Computed values

- Cr2ZrTiN4 (space group #25), +1.5% [010] uniaxial strain, lateral dimensions fixed: PBEsol density of states N(E) averaged over approximately E_F ± 0.2 eV 0.274 states/eV per atom, spin polarisation of the electronic states near the Fermi level -47.41 %, maximum atom-resolved spin moment 2.291 Bohr magnetons, strain-induced change in total energy 3.388 meV per atom, applied uniaxial stress (σ > 0 for tension) 7.640 GPa
- FeCo3 (space group #47), [010] axis strained uniaxially by +1%: PBEsol density of states N(E) averaged over approximately E_F ± 0.2 eV 1.000 states/eV per atom, ⟨v_F⟩ 3.062 10⁵ m/s, spin polarisation of the electronic states near the Fermi level -56.05 %, maximum atom-resolved spin moment 2.440 Bohr magnetons, strain-induced change in total energy 0.476 meV per atom, applied uniaxial stress (σ > 0 for tension) 1.488 GPa
- TiMoS2Se2 (space group #156), [1-100] axis strained uniaxially by -1.5%: r2SCAN (remark: doubtful) density of states N(E) averaged over approximately E_F ± 0.2 eV 0.171 states/eV per atom
- Cd3SeTe2 (space group P-3m1): r2SCAN density of states N(E) averaged over approximately E_F ± 0.2 eV 0.241 states/eV per atom
- Ta6Mo (space group C2/m): r2SCAN density of states N(E) averaged over approximately E_F ± 0.2 eV 1.060 states/eV per atom
- MoReTe4 (space group P-6m2): PBE+D3(BJ) density of states N(E) averaged over approximately E_F ± 0.2 eV 0.562 states/eV per atom, spin polarisation of the electronic states near the Fermi level 25.03 %, maximum atom-resolved spin moment 0.460 Bohr magnetons
- hcp Nb (space group P63/mmc): PBE density of states N(E) averaged over approximately E_F ± 0.2 eV 1.430 states/eV per atom, ⟨v_F⟩ 4.470 10⁵ m/s
- TaNbMo (space group #156): PBE density of states N(E) averaged over approximately E_F ± 0.2 eV 0.964 states/eV per atom, ⟨v_F⟩ 4.764 10⁵ m/s